r2SCAN+rVV10 gives a nanosheet of CdCl2-type CoCl2 (2 ML) a cleavage energy of 0.23 J/m².
r2SCAN+D3(BJ) predicts that a nanosheet of C2As2Te (space group No. 164) (1L) has a cleavage energy of 0.54 J/m².
PET-OMAD-S+D3(BJ) (machine-learned potential) gives a nanosheet of BiInSe2Te (space group No. 160) (3 ML) a cleavage energy of 0.68 J/m².
PBE+D3(BJ) gives a nanosheet of Ge2P2Te (space group No. 164) (1L) a cleavage energy of 0.65 J/m².
PBE+D3(BJ) gives a nanosheet of GaAlO3 (space group No. 160) (1L) a cleavage energy of 0.70 J/m².
MACE-MPA-0+D3(BJ) (machine-learned potential) gives a sheet of monoclinic InSe (space group C2/m) (1 layer) a cleavage energy of 0.48 J/m².
DFT-LDA predicts that a nanosheet of ordered GaSe0.5S0.5 (space group No. 156) (2 ML) has a cleavage energy of 0.14 J/m².
PBE+D3(BJ) gives a sheet of InGaSe2 (space group P3m1) (2 layers) a cleavage energy of 0.31 J/m².
PBEsol+D3 gives a sheet of InBr3 (space group C2/m) (2 layers) (remark: doubtful: it includes the strain energy of another functional's geometry) a cleavage energy of 0.20 J/m².
PBE+D3(BJ) gives a nanosheet of SnBeS2 (space group No. 8) (2 ML) a cleavage energy of 0.45 J/m².
rVV10 predicts that a nanosheet of PdTaNbSe6 (space group No. 8) (2 ML) has a cleavage energy of 0.45 J/m².
PET-OMat-S+D3(BJ) (machine-learned potential) gives a nanosheet of ordered InSe0.5S0.5 (space group No. 164) (2 ML) a cleavage energy of 0.33 J/m².